Simulation summary

Formula & Space group & Method & Result & expt. \\
\hline
Mg$_2$CdS$_3$ & Cmc2$_1$ & r2SCAN & energy separation to the next conduction band at the CBM 1.27 eV; minimum splitting between the top two valence bands near the VBM 0.00 eV; lowest hole effective mass in any crystal direction 1.38 mₑ; effective hole mass m$_h$* along the direction of largest mass 2.41 mₑ; energy separation between the VBM and the opposite-spin valence band edge 0.00 eV; separation ΔE between the top valence band and the next lower band at the hole band edge 0.02 eV & - \\
zinc-blende ZnSe & F-43m & HSE06 & E$_f$ -0.88 eV atom⁻¹ & formation enthalpy -163 kJ/mol \\
Zr6TiN6H2 & R3m & r2SCAN & modulus of rigidity 138 GPa; Young's modulus (Y) 345 GPa & - \\
BaGeTeO$_6$ & P312 & G0W0 from r2SCAN (with r2SCAN's spin-orbit coupling added) & calculated energy difference between the lowest direct and fundamental quasiparticle gaps (G₀W₀ including spin–orbit coupling) 0.17 eV & - \\